Calculated properties

Pca2_1 HfO₂:(La,Y) with 6.25% La and 6.25% Y on the cation sublattice and 3.12% charge-compensating V_O on the O sublattice (stress-free, one quasi-random Hf28La2Y2O62 cell) was studied in DFT-LDA (remark: not checked against measurements), where its mean optical permittivity equals 5.04.
ZrO₂:(Ca,Nb) in the polar Pca2₁ phase, on 3.12% and 6.25% of cation sites respectively (stress-free, one quasi-random Zr29Nb2CaO64 cell) was studied in GGA-PBEsol (remark: not checked against measurements), where its mean optical permittivity equals 5.58.
Within r²SCAN, lanthanum–germanium co-doped tetragonal Hf₀.₅Zr₀.₅O₂ (P42/nmc), on 6.25% and 3.12% of cation sites respectively, with 1.56% of O sites vacant as compensation (stress-free, one quasi-random Zr15Hf14La2GeO63 cell) (remark: not checked against measurements) is found to have a mean optical permittivity of 4.84.
tetragonal P42/nmc ZrO₂ (clamped to the polar phase's (001) plane at 0% biaxial strain, in its own lowest orientation) was studied in GGA-PBEsol (remark: not checked against measurements), where its mean optical permittivity equals 5.55.
O-deficient, Yb-doped monoclinic ZrO₂ (P21/c), 6.25% of cation sites holding Yb and 1.56% of O sites empty for charge neutrality (stress-free, one quasi-random Zr30Yb2O63 cell) was studied in HSE (remark: not checked against measurements), where its mean optical permittivity equals 4.44.
Within GGA-PBEsol, Sc/V co-doped tetragonal ZrO₂ (P42/nmc) with 6.25% Sc and 6.25% V on the cation sites (stress-free, one quasi-random Zr28Sc2V2O64 cell) (remark: not checked against measurements; the tetragonal cell is distorted, and is tetragonal only on average; the cell is held, and may deform if free) is found to have a mean optical permittivity of 5.64.
Within GGA-PBEsol, tetragonal (P42/nmc) Hf0.5Zr0.5O2 with S on 3.12% of the anion sites (stress-free, one quasi-random Hf16Zr16O62S2 cell) (remark: not checked against measurements; the tetragonal cell is distorted, and is tetragonal only on average; the cell is held, and may deform if free) is found to have a mean optical permittivity of 5.53.
ZrO₂:(Sr,Ta) in the polar Pca2₁ phase, on 3.12% and 6.25% of cation sites respectively (stress-free, one quasi-random Zr29Ta2SrO64 cell) was studied in DFT-LDA (remark: not checked against measurements), where its mean optical permittivity equals 5.51.
monoclinic (P21/c) ZrO₂ where Y occupies 12.5% of the cation sites and F occupies 6.25% of the anion sites (stress-free, one quasi-random Zr28Y4O60F4 cell) was studied in r²SCAN (remark: not checked against measurements), where its mean optical permittivity equals 4.59.
undoped tetragonal ZrO₂ (P42/nmc) with charge-uncompensated vacancies on 3.12% of O sites (clamped to the polar phase's (111) plane at +2% biaxial strain, in its own lowest orientation, Zr32O62 cell) was studied in r²SCAN (remark: not checked against measurements; the tetragonal cell is distorted, and is tetragonal only on average), where its mean optical permittivity equals 5.43.
tetragonal (P42/nmc) Hf0.5Zr0.5O2 (clamped to the polar phase's (001) plane at 0% biaxial strain, in its own lowest orientation, one quasi-random Hf16Zr16O64 cell) was studied in GGA-PBEsol (remark: not checked against measurements), where its mean optical permittivity equals 5.35.
Mn-doped tetragonal (P42/nmc) Hf₀.₅Zr₀.₅O₂ with Mn on 3.12% of cation sites and compensating vacancies on 1.56% of O sites (stress-free, one quasi-random Zr16Hf15MnO63 cell) was studied in HSE (remark: not checked against measurements), where its mean optical permittivity equals 4.57.
monoclinic (P21/c) Hf0.5Zr0.5O2 with Al on 12.5% of the cation sites and F on 6.25% of the anion sites (stress-free, one quasi-random Hf14Zr14Al4O60F4 cell) was studied in r2SCAN+rVV10 (remark: not checked against measurements), where its mean optical permittivity equals 4.43.
Within GGA-PBEsol, Mg-doped tetragonal (P42/nmc) ZrO₂ with Mg on 3.12% of cation sites and compensating vacancies on 1.56% of O sites (clamped to the polar phase's (001) plane at 0% biaxial strain, in its own lowest orientation, one quasi-random Zr31MgO63 cell) (remark: not checked against measurements) is found to have a mean optical permittivity of 5.46.
Within HSE, yttrium–scandium co-doped tetragonal Hf₀.₅Zr₀.₅O₂ (P42/nmc), on 3.12% and 3.12% of cation sites respectively, with 1.56% of O sites vacant as compensation (stress-free, one quasi-random Hf15Zr15YScO63 cell) (remark: not checked against measurements) is found to have a mean optical permittivity of 4.55.
Si-doped t-ZrO₂ (P42/nmc, 18.8% Si on cation sites) (stress-free, one quasi-random Zr26Si6O64 cell) was studied in r2SCAN+rVV10 (remark: not checked against measurements; the tetragonal cell is distorted, and is tetragonal only on average), where its mean optical permittivity equals 4.73.
Within r²SCAN, monoclinic (P21/c) Hf₀.₅Zr₀.₅O₂ where Al and Sc occupy 6.25% and 6.25% of the cation sites and compensating vacancies occupy 3.12% of the O sites (stress-free, one quasi-random Hf14Zr14Al2Sc2O62 cell) (remark: not checked against measurements) is found to have a mean optical permittivity of 4.57.
Pca2_1 Hf₀.₅Zr₀.₅O₂:(Al,Ga) with 6.25% Al and 6.25% Ga on the cation sublattice and 3.12% charge-compensating V_O on the O sublattice (stress-free, one quasi-random Hf14Zr14Al2Ga2O62 cell) was studied in r²SCAN (remark: not checked against measurements; the polar phase is strongly distorted), where its mean optical permittivity equals 4.66.
Within r²SCAN, Pb-doped polar orthorhombic HfO₂ (Pca2₁) with Pb on 3.12% of cation sites and charge-compensating vacancies on 1.56% of O sites (stress-free, one quasi-random Hf31PbO63 cell) (remark: not checked against measurements) is found to have a mean optical permittivity of 4.77.
Sr-doped tetragonal (P42/nmc) Hf₀.₅Zr₀.₅O₂ with Sr on 3.12% of cation sites and compensating vacancies on 1.56% of O sites (clamped to the polar phase's (001) plane at 0% biaxial strain, in its own lowest orientation, one quasi-random Zr16Hf15SrO63 cell) was studied in r2SCAN+rVV10 (remark: not checked against measurements; the tetragonal cell is distorted, and is tetragonal only on average), where its mean optical permittivity equals 4.84.
monoclinic (P21/c) ZrO₂ where Al and Sc occupy 6.25% and 6.25% of the cation sites and compensating vacancies occupy 3.12% of the O sites (stress-free, one quasi-random Zr28Al2Sc2O62 cell) was studied in DFT-LDA (remark: not checked against measurements), where its mean optical permittivity equals 5.11.
Within HSE, monoclinic (P21/c) Hf₀.₅Zr₀.₅O₂ where La and Y occupy 3.12% and 3.12% of the cation sites and compensating vacancies occupy 1.56% of the O sites (stress-free, one quasi-random Hf15Zr15LaYO63 cell) (remark: not checked against measurements) is found to have a mean optical permittivity of 4.34.
Within HSE, Y-doped tetragonal (P42/nmc) ZrO₂ with Y on 12.5% of cation sites and compensating vacancies on 3.12% of O sites (stress-free, one quasi-random Zr28Y4O62 cell) is found to have a mean optical permittivity of 4.59.
Within GGA-PBEsol, Gd-doped tetragonal (P42/nmc) ZrO₂ with Gd on 12.5% of cation sites and compensating vacancies on 3.12% of O sites (clamped to the polar phase's (001) plane at 0% biaxial strain, in its own lowest orientation, one quasi-random Zr28Gd4O62 cell) (remark: not checked against measurements; the tetragonal cell is distorted, and is tetragonal only on average) is found to have a mean optical permittivity of 5.35.
Y/Ta co-doped tetragonal HfO₂ (P42/nmc) with 12.5% Y and 12.5% Ta on the cation sites (stress-free, one quasi-random Hf24Y4Ta4O64 cell) was studied in GGA-PBEsol (remark: not checked against measurements; the tetragonal cell is distorted, and is tetragonal only on average), where its mean optical permittivity equals 5.18.
Within HSE, ZrO₂:(Y,V) in the polar Pca2₁ phase, on 3.12% and 3.12% of cation sites respectively (stress-free, one quasi-random Zr30YVO64 cell) (remark: not checked against measurements) is found to have a mean optical permittivity of 4.70.
Within HSE, monoclinic (P21/c) ZrO₂ where La and Ti occupy 6.25% and 3.12% of the cation sites and compensating vacancies occupy 1.56% of the O sites (stress-free, one quasi-random Zr29La2TiO63 cell) (remark: not checked against measurements) is found to have a mean optical permittivity of 4.48.
O-deficient, Gd-doped monoclinic ZrO₂ (P21/c), 18.8% of cation sites holding Gd and 4.69% of O sites empty for charge neutrality (stress-free, one quasi-random Zr26Gd6O61 cell) was studied in r2SCAN+rVV10 (remark: not checked against measurements), where its mean optical permittivity equals 4.67.
Yb-doped polar orthorhombic HfO₂ (Pca2₁) with Yb on 12.5% of cation sites and charge-compensating vacancies on 3.12% of O sites (stress-free, one quasi-random Hf28Yb4O62 cell) was studied in GGA-PBEsol (remark: not checked against measurements), where its mean optical permittivity equals 4.98.
Within GGA-PBEsol, polar orthorhombic (Pca21) Hf0.5Zr0.5O2 with Ti on 6.25% of the cation sites (stress-free, one quasi-random Hf15Zr15Ti2O64 cell) (remark: not checked against measurements) is found to have a mean optical permittivity of 5.47.
Within r2SCAN+rVV10, monoclinic (P21/c) HfO2 with Nb on 12.5% of the cation sites and N on 6.25% of the anion sites (stress-free, one quasi-random Hf28Nb4O60N4 cell) (remark: not checked against measurements) is found to have a mean optical permittivity of 5.03.
polar orthorhombic ZrO₂ with Ti substituting for 25% of the cations (stress-free, one quasi-random Zr24Ti8O64 cell) was studied in DFT-LDA (remark: not checked against measurements), where its mean optical permittivity equals 6.07.